The solute Mg on the (111) surface of copper (Fm-3m, No. 225) (Mg_ad bound to the close-packed B-step with a triangular microfacet, one adatom per 7.6 Å step length, non-reconstructed (332) vicinal slab, 11.7 Å terraces) was studied in GGA-PBEsol, where its vertical distance above the unrelaxed step edge equals 0.04 Å, its Δx from the unrelaxed step edge (+x towards the lower terrace) equals 2.30 Å and its nearest Mg–Cu separation equals 2.59 Å.

SiGe:Mg (F-43m, [Mg] = 1.5×10²¹ cm⁻³, 6.25% of the Si sublattice) (ordered alloy, neutral dopants in a periodic supercell, undoped r2SCAN lattice parameters, without SOC) was studied in LAK on r2SCAN geometries (remark: the same calculation in HSE06 missed its lab check), where its optical effective mass m*_opt (undoped host, rigid bands, same hole concentration) equals 0.405 m0 and its bare plasma energy for the same number of holes in the rigid bands of the undoped host equals 3.16 eV.

Within HSE06+D3(BJ)//r2SCAN+rVV10, a 4-atom Bi cluster on bare GaAs(110) (unreacted with the surface) (remark: the same calculation in r2SCAN+rVV10 missed its lab check) is found to have an energy of the non-flat (heaped or upright) geometry referenced to the flat-lying geometry of 0.82 eV.

Within r2SCAN ΔSCF on r2SCAN+rVV10 geometries, a surface Hf atom (bonded to 6 O, and to O of the adsorbate; 1.9 Å below the adsorbate-free surface's top heavy atom; one of 2 alike) beside the adsorbed product of the step W(CO)6 → W(CO)5* + CO on hydroxylated monoclinic HfO2(-111), with 2.3 terminal OH and 2.3 bridging OH per nm² (coverage 0.76 per nm²) (remark: its lab check passed, but had no case like this; the product may have lower forms; less sure for a transition metal in a compound) is found to have an EB(Hf 4f7/2) − EB(substrate Hf 4f7/2) of 0.17 eV, an initial-state component of the Hf 4f7/2 binding energy shift with respect to the substrate line of 0.16 eV and a core-hole screening contribution to the Hf 4f7/2 BE shift relative to the substrate signal of 0.01 eV.

An O atom (bonded to 3 Zn; to 4 Zn without the defect; 3.74 Å from the defect) at interstitial H (charge -1; as a hydroxyl; nearest metals Zn at 2.3 Å, Zn at 2.3 Å, Ga at 2.4 Å, Zn at 2.4 Å and Zn at 2.6 Å) in amorphous gallium zinc oxide with an atomic Ga:Zn ratio of 1:5 was studied in r²SCAN (remark: not checked against measurements; a learned potential made the glass; it may ionize in a larger cell; metals trap two of the electrons, and in HSE06 such forms are almost never as stable as charge +1; without the cell's charged background, about 0.2 eV higher per unit of positive charge; with the core hole its sign may differ), where its O 1s BE shift (initial state only) vs. mean O BE of the defect-free film equals -0.72 eV and its ΔEB(O 1s, initial state) with respect to the same site in the defect-free cell equals -0.20 eV.

Within HSE, S on P's site next to a vacancy of In in zinc-blende InP (F-43m) (charge 0, spin 1, about Cs symmetry, nucleus: P with 4 In at 2.56 Å, 4.05 Å from the atom with the most spin, mean of 2 alike) (remark: the ground state is unsure) is found to have a ∫(ρ↑ − ρ↓) dV over the atom's Voronoi cell of 0.042 electrons, a site-projected net spin of s character (PAW sphere) of 0.002 electrons and a p-orbital spin population in the atom's PAW sphere of 0.024 electrons.

the reaction MoHCp2* → MoH(Cp)* + (Cp)* on Mo(111) was studied in harmonic transition-state theory on optB88-vdW//rev-vdW-DF2 (remark: the same calculation in rev-vdW-DF2 missed its lab check on barriers), where its 300 °C reverse rate constant per site at unit coverages, log10(k/s⁻¹) equals 4.3.

Within HSE, Pd on Zr's site in monoclinic ZrO2 (P21/c) (charge +1, spin 1/2, about C1 symmetry, nucleus: Zr with 7 O at 2.05 to 2.36 Å, 2.36 Å from the atom with the most spin) (remark: not checked against measurements; a lower, rearranged state exists) is found to have a ⁹¹Zr quadrupole coupling constant CQ of -43.2 MHz and a quadrupolar asymmetry parameter ηQ of 0.39.